First-principles data

HSE06 with spin-orbit coupling run on CsPbF₃ [No. 99] finished: proportion of Rashba-type spin texture at the VB edge calculated with HSE06 = 100 %
G0W0@r²SCAN (with r²SCAN's spin-orbit coupling added) run on Cs₂AlTi₂BO₈ [No. 33] finished: calculated minimum direct band gap (G0W0+SOC) = 6.91 eV, calculated E_g,dir − E_g (G0W0+SOC) = 0.00 eV
Boltzmann equation in PBEsol run on zinc-blende GaN [No. 216], temperature: 300, grain: 20 finished: PBEsol-BTE ⟨κ_lat⟩ at room temperature = 215.56 W/mK, PBEsol Boltzmann-transport lattice thermal conductivity κ_l along the lowest-κ direction at room temperature = 215.56 W/mK, PBEsol-BTE phonon thermal conductivity anisotropy factor (maximum/minimum) at room temperature = 1.00, phonon ⟨Γ/ω⟩ at room temperature (PBEsol, BTE) = 0.16 %, relative contribution of phonon coherences to the lattice thermal conductivity at room temperature (BTE, PBEsol) = 0.56 %, average lattice thermal conductivity for a grain size of 20 nm at room temperature (BTE, PBEsol) = 21.77 W/mK [experiment: GaN (wurtzite, P63mc): thermal conductivity 2 W/(cm K)]
DFT-r2SCAN run on Rh₃Sn₂Si (11-20) surface [No. 189] finished: surface formation energy = 1.5 J m⁻²
TASK run on LiBeP [No. 129] finished: calculated smallest vertical gap minus fundamental gap at the TASK level = 0.46 eV
DFT-r2SCAN run on Ca₃Ti₄N₇ (10-2) surface [No. 12] finished: surface formation energy = 1.0 J m⁻²
DFT-r2SCAN run on Pt₂HfO₆ [No. 58] finished: ΔH_f = -1.6 eV per atom
DFT-r2SCAN run on ScMg₃Al₄B₁₆ (0001) surface [No. 191] finished: surface formation energy = 2.1 J m⁻²
r²SCAN+rVV10 run on AcTa2O6 [P4/mmm] finished: theoretical density = 8.94 g/cm^3, decomposition energy (negative if stable) = 46 meV atom⁻¹, E_coh per atom = 7.51 eV per atom, total density of states (TDOS) at E_F = 0.34 per eV per atom
Boltzmann equation in PET-MAD, on a structure that the potential relaxed and DFT didn't run on AgAuInGaTe3Se [P1], temperature: 300 finished: proportion of lattice thermal conductivity due to interband phonon tunnelling at room temperature (Boltzmann transport, machine-learned interatomic potential) = 20.42 %, fraction of the scattering of heat-carrying phonons arising from four-phonon (4ph) processes at room temperature in a Boltzmann transport calculation with a machine learning interatomic potential (MLIP) = 21.8 %, κ-weighted median phonon MFP (MLIP, BTE, 300 K) = 13.5 nm, lattice thermal conductivity κ_a at room temperature (Boltzmann transport, ML potential) = 0.41 W/mK, κ_L along b at room temperature (BTE, MLIP) = 0.45 W/mK, lattice thermal conductivity κ_L in the c direction at room temperature from the phonon BTE with a machine learning interatomic potential = 0.43 W/mK
DFT-r2SCAN run on ordered AgBe₃Ga₀.₅Al₀.₅O₅ [No. 164] finished: ΔH_f = -2.5 eV per atom
DFT-r2SCAN run on MgSc₆O₃N₄ [No. 146] finished: ΔH_f = -2.6 eV per atom
r²SCAN+U run on MgCoCr₄O₈ [No. 216], temperature: 300 finished: 4-phonon to total scattering rate ratio τ_4ph⁻¹/τ_tot⁻¹ for heat-carrying modes (phonon BTE, r2SCAN+U, 300 K) = 4.0 %, thermal-conductivity-weighted median phonon mean free path Λ_50 at room temperature (Boltzmann transport, r2SCAN with Hubbard U) = 253.9 nm
DFT-r2SCAN run on Zn7BeTe8 [F-43m] finished: electronic contribution to the dielectric constant from r2SCAN = 7.70
DFT-r2SCAN run on CoAsTe (211) surface [No. 198], non-spin-polarized (remark: may be polar) finished: surface formation energy = 1.0 J m⁻²
DFT-HSE06 run on PoO₂ [No. 225], non-spin-polarized finished: calculated minimum direct energy gap = 4.31 eV, theoretical density = 10.03 g/cm^3 [experiment: PoO2 (Fm-3m): density 8.9 g/cm³]
DFT-r2SCAN run on BaIr₂B₂ [No. 139] finished: magnetic moment = 0.0 μB/atom
DFT-r2SCAN run on LuInO₃ [No. 148] finished: magnetic moment = 0.0 μB/atom
r²SCAN+U run on Cs₅NiO₄ [No. 61] (remark: the magnetic order is undecided) finished: largest site-resolved magnetic moment = 1.85 μ_B, μ_0M = 0.00 T, E(lowest non-FM order) − E(FM) = -1 meV per magnetic atom
DFT-r2SCAN run on Fe7CoAl2Si6 [R-3m] finished: ΔH_f = -0.3 eV per atom
rev-vdW-DF2 run on Li4(O2)F2 [P63/mmc] finished: magnetic moment = 0.0 μB/atom
r²SCAN, for one domain at 0 K run on LiCaPO4 [P63] finished: magnitude of the longitudinal piezoelectric coefficient d_33 along c = 1.1 pC/N
r²SCAN+rVV10 run on Tm5S7 [C2/m] finished: width of the transparency window above the lowest plasmon = 1.52 eV, width of the energy window where the principal components of Re ε differ in sign = 0.06 eV, CIELAB chroma C*_ab = 12, CIELAB lightness = 45, CIE a* = -1, CIE b* = -12
r²SCAN+U run on LaCu2O4 [Ima2] finished: largest site-resolved magnetic moment = 0.64 μ_B, μ_0M = 0.00 T, E(lowest non-FM order) − E(FM) = -13.6 meV per magnetic atom